Computed values

Formula & Space group & Case & Functional & Remark & Result \\
\hline
YAl3O6 & #146 & - & PBE & doubtful & directionally averaged hole effective mass (harmonic mean) 1.062 m_e \\
Sc2TaNbO8 & #82 & -1% biaxial strain in the (001) plane & r2SCAN & - & directionally averaged hole effective mass (harmonic mean) 1.740 m_e; energy relative to the unstrained structure 3.160 meV per atom; direction-averaged in-plane stress σip (positive for tension) -4.753 GPa \\
tetragonal perovskite barium titanium oxide & - & - & r2SCAN & doubtful & directionally averaged hole effective mass (harmonic mean) 1.277 m_e \\
Li2HfWO6 & #146 & on the lattice of Li2TiWO6 & vdW-DF-cx & - & directionally averaged hole effective mass (harmonic mean) 2.215 m_e \\
cubic perovskite thallium manganese trifluoride & - & +0.75% uniaxial strain along [001] & r2SCAN & doubtful & directionally averaged hole effective mass (harmonic mean) 3.707 m_e \\
Ca2TiSnO6 & #123 & at 6 GPa & PBE & - & directionally averaged hole effective mass (harmonic mean) 1.169 m_e \\
Sc2Se3 & Pnma & -2% biaxial strain in the (100) plane & revTPSS & doubtful: the gap is so narrow that the bands may be inverted & directionally averaged hole effective mass (harmonic mean) 0.635 m_e \\
Ge2SiN4 & #9 & +1.12% shear strain between [010] and [001] & r2SCAN & doubtful & directionally averaged hole effective mass (harmonic mean) 1.300 m_e \\
Mg3Hf2O7 & #36 & +4.5% biaxial strain in the (001) plane & vdW-DF-C09 & doubtful & directionally averaged hole effective mass (harmonic mean) 1.186 m_e \\
VTiNbO6 & #8 & - & r2SCAN & doubtful & directionally averaged hole effective mass (harmonic mean) 3.103 m_e \\
LaPb2TaO6 & #12 & -1.5% biaxial strain in the (001) plane & PBEsol & - & directionally averaged hole effective mass (harmonic mean) 0.836 m_e; energy relative to the unstrained structure 3.298 meV per atom; direction-averaged in-plane stress σip (positive for tension) -2.244 GPa \\
matlockite (PbFCl) & #129 & at 1 GPa & r2SCAN & doubtful & directionally averaged hole effective mass (harmonic mean) 0.968 m_e \\
Cd3SeTe2 & Cm & +1% uniaxial strain along [001], other dimensions held & PBE & - & directionally averaged hole effective mass (harmonic mean) 0.145 m_e \\
Ge3Si5 & #8 & +1.5% uniaxial strain along [100], other dimensions held & GFN1-xTB (tight binding) & - & directionally averaged hole effective mass (harmonic mean) 0.190 m_e; energy relative to the unstrained structure 2.289 meV per atom; σ_uniaxial (tensile > 0) 2.125 GPa \\
GeSi2N4 & P21/m & +1.6% biaxial strain in the (001) plane, other dimensions held & PBE+D3 & - & directionally averaged hole effective mass (harmonic mean) 1.110 m_e \\
Pb2InNbO6 (PIN) & #38 & - & PBE & - & directionally averaged hole effective mass (harmonic mean) 0.782 m_e; Voigt–Reuss–Hill shear modulus 23.57 GPa; Young's modulus E in the Hill approximation 64.04 GPa; Hill-averaged Poisson ratio 0.358; polycrystalline P-wave velocity 3.681 km s⁻¹ \\
Bi2PbSnO6 & #25 & - & PBE & - & directionally averaged hole effective mass (harmonic mean) 1.018 m_e \\
kalsilite (KAlSiO4) & #173 & -1% biaxial strain in the (11-20) plane & optB88-vdW & - & directionally averaged hole effective mass (harmonic mean) 1.982 m_e \\
ScSi2NbO8 & I-4m2 & -3.6% biaxial strain in the (110) plane & r2SCAN & - & directionally averaged hole effective mass (harmonic mean) 2.494 m_e; energy relative to the unstrained structure 32.79 meV per atom; direction-averaged in-plane stress σip (positive for tension) -14.03 GPa \\
Cs2HBr & P4/mmm & - & revPBE & - & directionally averaged hole effective mass (harmonic mean) 1.562 m_e \\
Ga2AlAs3 & #156 & - & rSCAN & - & directionally averaged hole effective mass (harmonic mean) 0.164 m_e \\
AsB3O6 & #5 & +1% uniaxial strain along [001] & LDA & - & directionally averaged hole effective mass (harmonic mean) 3.024 m_e; energy relative to the unstrained structure 0.367 meV per atom; σ_uniaxial (tensile > 0) 1.754 GPa \\
tetragonal potassium niobium oxide & - & - & WC & doubtful & directionally averaged hole effective mass (harmonic mean) 1.458 m_e \\
ZrTi3O8 & #47 & - & GFN1-xTB (tight binding) & - & directionally averaged hole effective mass (harmonic mean) 0.906 m_e \\